{"formula": "amorphous InGaZnO4 of low density (5.53 g/cm³)", "case": "O atom (bonded to 1 In, 1 Ga and 2 Zn; 2.67 Å from the defect) at an O vacancy holding one H (charge +1; as H on metal; the missing O was bonded to 3 In and 1 Zn; nearest metals In at 1.8 Å, In at 2.5 Å, In at 2.8 Å, In at 2.9 Å and Zn at 3.0 Å)", "xc": "HSE06 on r²SCAN geometries", "remark": "such values missed their lab check; a learned potential made the glass", "quadrupole coupling C_Q of ¹⁷O [MHz]": 3.69}